DFT results

the dissociation step Ir(CH₂CHCH₂)(CO)₃(ad) → Ir(CH₂CHCH₂)(CO)₂(ad) + CO(ad) on Ir(111) precovered with 5.6 × 10¹⁴ CO/cm² (1.61 nm² surface supercell) was studied in rev-vdW-DF2 (remark: this method missed its lab check on clean surfaces' barriers; the barrier may be far too high, as the path may not begin at the reactant's lowest pose; the clean surface's value is doubtful; it binds differently on the clean surface), where its change in transition-state energy from the clean surface, with both energies relative to the gas equals 1.48 eV.
H abstraction from adsorbed Mo((CH₃)₃CN)2(N(CH₃)₂)2, giving Mo((CH₃)₃CN)2(CH₃NCH₂)(N(CH₃)₂)* and H*, on Mo(321) at a CH₃ precoverage of 5.4 nm⁻² (1.67 nm² surface supercell) was studied in optB88-vdW//rev-vdW-DF2 (remark: the same calculation in rev-vdW-DF2 missed its lab check on clean surfaces' barriers; the barrier may be far too high, as the path may not begin at the reactant's lowest pose; the layer rearranges into a higher form than its reference, and a lower one may exist; the search may have missed a lower arrangement of the layer; the clean surface's value is doubtful), where its change in transition-state energy from the clean surface, with both energies relative to the gas equals 3.64 eV.
Within RPBE//rev-vdW-DF2, the reaction Ru(cymene)(tmm)* + O* → Ru(tmm)* + cyclo[C(CH(CH3)2)CH(O)CHC(CH3)CHCH]* on Ru(0001) precovered with 7.5 O per nm² (1.59 nm² cell, cymene: p-cymene, tmm: trimethylenemethane) (remark: the clean surface's value is doubtful; only an estimate, as no saddle converged; the clean surface's cell may differ in width; it binds differently on the clean surface) is found to have a change in transition-state energy from the clean surface, with both energies relative to the gas of 1.97 eV.
Within r2SCAN+rVV10//rev-vdW-DF2, the reaction CoH(PF3)4* → CoH(PF3)3* + PF3* on Co/Si-terminated CoSi(100) precovered with 15.4 Si per nm² (1.56 nm² cell) (remark: the same calculation in rev-vdW-DF2 missed its lab check on clean surfaces' barriers; the layer is metastable; a lower path, on which other bonds change too, may exist; the slab's lower magnetic state isn't used; it binds differently on the clean surface; the clean surface's cell may differ in width; the clean surface's value is doubtful) is found to have a change in transition-state energy from the clean surface, with both energies relative to the gas of 1.47 eV.
the reaction Rh(C2H4)2(acac)* → Rh(C2H4)(acac)* + C2H4* on Rh(111) precovered with 1.3 acac per nm² (1.57 nm² cell, acac: acetylacetonate) was studied in RPBE//rev-vdW-DF2 (remark: DFT didn't follow the whole path; the clean surface's value is doubtful; it binds differently on the clean surface), where its change in transition-state energy from the clean surface, with both energies relative to the gas equals 0.66 eV.
Al(CH₃)₂Cl(ads) → Al(CH₃)₂(ads) + Cl(ads) on Al₃Ta(110) (Al termination, F precoverage 15.1 nm⁻²) (1.4 nm² surface supercell) was studied in RPBE//rev-vdW-DF2 (remark: the layer has a lower arrangement that the search missed; the surface itself rearranges; counts from the reactant's rearranged layer; the search may have missed a lower arrangement of the layer; may include a further rebuilding of the surface; it binds differently on the clean surface; the clean surface's value is doubtful), where its change in transition-state energy from the clean surface, with both energies relative to the gas equals -0.76 eV.